DFT results

Ga6TiZr in P4/mmm; r²SCAN; optical absorption per unit volume of a small spherical particle in water between 400 and 700 nm 14 μm²/μm³; optical absorption per unit volume of a small spherical particle in water between 700 and 1350 nm 4.7 μm²/μm³